First-principles data

an N dangling bond (backed by two Si) near the interface of Si3N4 on the polar faces of GaN, 5.3 Å into the amorphous Si3N4 from interface 1, the Ga face, (0001), of GaN against Si3N4 by TASK (remark: one site in one model; the same calculation in HSE06 missed its lab check) => (+1/0) charge transition level above the VBM of GaN 0.80 eV, (0/-1) charge transition level above the VBM of GaN 1.40 eV
near-interface Ga vacancy, SiO2 on the polar faces of GaN, 1.2 Å into the GaN from interface 2 (N-face (000-1) GaN against SiO2), site bonded to 4 N by HSE06 (remark: one site in one model; includes a wider rearrangement of the stack; not converged with the cell's size; this method missed its lab check) => (+3/+2) charge transition level above the VBM of GaN 1.08 eV, trap depth below the GaN conduction band edge, +3/+2 transition 2.13 eV, Fermi level above the amorphous SiO2 VBM at which charge states +3 and +2 have equal formation energy 2.14 eV, trap depth below the conduction band of amorphous SiO2, +3/+2 transition 5.34 eV, (+2/+1) charge transition level above the VBM of GaN 1.46 eV, trap depth below the GaN conduction band edge, +2/+1 transition 1.75 eV